| Compound | Symmetry | Functional | Result |
|---|---|---|---|
| UK2GeO6 | P42/m | DFT-r2SCAN | elastic constant C11 116 GPa; elastic constant C12 45.5 GPa; elastic constant C13 43.1 GPa; elastic constant C33 86.3 GPa; elastic constant C44 24.2 GPa; elastic constant C66 43.5 GPa |
| Ta3LaO9 | Pnma | DFT-r2SCAN | elastic constant C44 74.0 GPa; elastic constant C55 109 GPa; elastic constant C66 99.8 GPa |
| Zn9CuPd2 | P-1 | DFT-r2SCAN | elastic constant C45 3.2 GPa; elastic constant C46 5.2 GPa; elastic constant C56 2.3 GPa |
| Ni4DyAs2 | P42/mnm | DFT-r2SCAN | elastic constant C11 225 GPa; elastic constant C12 121 GPa; elastic constant C13 128 GPa; elastic constant C33 263 GPa; elastic constant C44 81.8 GPa; elastic constant C66 80.8 GPa |